Calculated properties

Formula  Space group  System  Theory  Lower of the 2 different partial charges on hydrogen from Bader analysis [e]  Bader charge on H (higher of 2 distinct values) [e]  Minimum H-H distance [Å]  Lower of the 2 distinct heights h_H of hydrogen over the uppermost host-lattice atom [Å]  Vertical distance of H above the outermost host atom (larger of 2 distinct values) [Å]
Ga2O3 (gallium(III) oxide)  C2/m, #12  cleavage through a sheet of interstitial H in the (100) plane, β-Ga2O3-type, lattice b < c < a, β = 104°, H at 11.29/nm² or 2 per primitive surface cell, charge-neutral, 1.83 Å gap at the cut, O-terminated top and bottom, relaxed cleaved surfaces carrying H  r²SCAN  -0.01  0.02  0.746  2.37  2.39